Simulation summary

We ran r²SCAN on a neutral Ti-on-Co antisite (4-fold site) in Co2TiO4 (Imma) (28-atom cell, from the pure elements) (remark: not the ground state; doubtful) and found that its E_form is -3.93 eV.
When CuRb4Si2O7 (P-1) is calculated with r²SCAN, the highest spin magnetic moment among all atomic sites is 0.616 Bohr magnetons.
We ran r2SCAN+rVV10 on the (101) Ni2PdTi3 surface (P4/mmm) (10.8 Å thick film) and found that its surface energy γ is 2.36 J m-2.
When the (010) GaInAg2Sr surface (Imm2) (6.7 Å thick film) is calculated with vdW-DF-C09, the work function Φ is 3.46 eV.
We ran HISS on the (100) Al4Mo surface (I4/m) (9.8 Å thick film) and found that its calculated Eg is 0.00 eV.
When a neutral Mn monovacancy (V_Mn) in Ru2MnAs (P4/mmm) (32-atom supercell, elemental reference states) is calculated with r²SCAN, the E_form is 1.42 eV.
When the (100) PtVNb6 surface (I4/mmm) (9.1 Å thick film) is calculated with r2SCAN+SOC (remark: doubtful: it includes the strain energy of another functional's geometry), the surface energy γ is 2.29 J m-2.
When the (100) CoHfSi3 surface (Cmmm) (7.6 Å thick film) is calculated with r²SCAN, the surface energy γ is 1.93 J m-2.
We ran HSE06 on a (110) film of Sc2CoGa (about 9 Å thick, with Ru for the outermost Ga) and found that its density of electronic states g(E) within roughly 0.2 eV on either side of the Fermi level is 0.504 states/eV per atom and its spin polarisation near the Fermi level is -20.83 %.
When MoTi3Ge8 (Pm) is calculated with rVV10, the density of electronic states g(E) within roughly 0.4 eV on either side of the Fermi level is 0.523 states/eV per atom.
When a Mo-on-Nb substitution (Mo_Nb) in NbInO4 (P2/c) (1 out of 4) is calculated with OFR2, the M_tot per cell is 1 Bohr magnetons and the highest spin magnetic moment among all atomic sites is 0.739 Bohr magnetons.
We ran PBEsol on Rh5Ta4Mg (P4/mmm) and found that its c33 is 289.3 GPa, its c44 is 107.0 GPa, its Poisson's ratio (Voigt–Reuss–Hill average) is 0.338, its longitudinal wave velocity of the polycrystalline aggregate is 4.749 km/s, its polycrystalline transverse sound velocity is 2.351 km/s and its θD from elastic constants is 316.5 K.